r²SCAN run on BaCd2Ge2Li2 [R-3m] finished: DOS at E_F = 0.24 per eV per atom